crystal  functional  spin polarisation of the current, negative for the minority spin [%]  lowest plasma frequency of any direction [eV]  highest plasma frequency of any direction [eV]  resistivity times mean free path [10⁻¹⁶ Ω m²]  resistivity times mean free path, along the best axis [10⁻¹⁶ Ω m²]  resistivity times mean free path, along the worst axis [10⁻¹⁶ Ω m²]
Chevrel-phase Mo3Te4  r2SCAN meta-GGA  0.00  0.67  1.09  108.8  91.4  176.1